Simulation summary

At the rev-vdW-DF2//r2SCAN+rVV10 level, the reaction O-SiH2Me* + NH3 → O-SiHMe(NH2)* + H2 (co-reactant's ligand exchange; following O-H* + SiH3Me → O-SiH2Me* + H2; the grafted Si is bonded to one O of the surface) on α-cristobalite SiO2(101) surface with 4.9 single silanol groups/nm² (1.63 nm² cell) (remark: not checked against measurements) shows a ΔE_ads of the pre-reaction complex (negative when bound) of -0.75 eV, a ΔE_rxn (separated reactants → separated products) of -0.91 eV, a reaction energy from isolated reactants to adsorbed products (before desorption) of -0.97 eV and an E_des of the gas-phase product of 0.06 eV.
At the r2SCAN with semicore states level, amorphous In-Ga-Zn-O (In:Ga:Zn = 2:1:1) (defect-free) (remark: such values missed their lab check, which had only other elements; a learned potential made the glass) shows a ¹¹⁵In C_Q magnitude averaged over sites and over 8 quenched models of 215 MHz, a site-averaged absolute QCC (C_Q) of In-115, minimum among 8 quenched structures of 198 MHz, a mean absolute ¹¹⁵In quadrupolar coupling constant C_Q (maximum of 8 quenched samples) of 229 MHz and a sample-to-sample 1σ of the mean ¹¹⁵In quadrupolar coupling strength C_Q, 8 quenched samples of 11 MHz.
At the harmonic transition-state theory on r2SCAN+rVV10//rev-vdW-DF2 level, the reaction Zr(N(CH3)2)2* → Zr(N(CH3)2)* + N(CH3)2* on Al-terminated D023-ZrAl3(110) (remark: the same calculation in rev-vdW-DF2 missed its lab check on barriers; a much lower path may exist; no saddle was found on the path) shows a log10 of the forward rate constant in s⁻¹ at 200 °C of 1.2, a log10 of the forward rate constant in s⁻¹ at 300 °C of 3.3, a log10 of the forward rate constant in s⁻¹ at 400 °C of 4.8 and a log₁₀(k_−1/s⁻¹), reverse step, per site with θ = 1 for each reacting adsorbate, T = 300 °C of 3.2.
At the r2SCAN on HSE06 geometries level, Mg on Al's site in theta-Al2O3 (space group C2/m) (charge +1, spin 1, on the Al site with 6 O at a mean 1.93 Å, about Cs symmetry, nucleus: Al with 4 O at 1.73 to 1.83 Å, 1.83 Å from the atom with the most spin, mean of 2 alike) (remark: the isotropic part lacks core polarization) shows a ²⁷Al isotropic hyperfine coupling constant of -10.1 MHz and an axial part b of the aluminum-27 hyperfine interaction (A∥ = A_iso + 2b) of 0.39 MHz.
According to r2SCAN meta-GGA, an O atom (bonded to 1 In and 2 Ga; 3.47 Å from the defect) at an O vacancy holding one H (charge -1; as H on metal; the missing O was bonded to 4 Ga; nearest metals Ga at 1.4 Å, Ga at 1.8 Å, Ga at 2.3 Å, Ga at 2.5 Å and Ga at 3.3 Å) in amorphous In-Ga oxide (In:Ga = 1:5) (remark: such values missed their lab check; a learned potential made the glass; it may ionize in a larger cell; metals trap two of the electrons, and in HSE06 such forms are almost never as stable as charge +1) has a C_Q(¹⁷O) of 6.02 MHz and an EFG asymmetry parameter η of 0.55.
According to optB88-vdW//rev-vdW-DF2, Rh(CH2CHCH2)(CO)2* on CH2CHCH2-precovered Rh(111), 2.0 CH2CHCH2 nm⁻² (1.01 nm² cell) (remark: the same calculation in rev-vdW-DF2 missed its lab check on clean surfaces) has a ΔE_ads (negative for stable adsorption) of -3.24 eV and an adsorption energy penalty vs. the clean surface (positive = weaker binding) of 0.01 eV.
At the r2SCAN+rVV10 on rescaled r2SCAN geometries level, P trapped at a vacancy of N in TaN (space group P-62m) (P next to 5 Ta and 2 N) (remark: not checked against measurements; the small cell strains the interstitial, raising its energy) shows a binding energy of interstitial phosphorus to the vacancy excluding ZPE (positive for attraction) of 4.19 eV and an energy released when the vacancy captures an interstitial P atom (positive if exothermic, with r²SCAN zero-point correction) of 4.19 eV.
At the r2SCAN meta-GGA level, Cd on Zn's site at the threading mixed (a+c) dislocation in ZnO (space group P63mc) (Burgers vector 1/3⟨11-23⟩, line along [0001], glide plane (1-100), lowest core structure found, one defect per 10.4 Å of line) shows a nearest-neighbor distance of Cd in bulk, q = 0 of 2.16 Å, a net charge on the cadmium atom from Löwdin population analysis, for the bulk defect with total charge 0 of 1.44 e and a relaxation volume in the bulk, charge state 0 of 7.5 Å^3.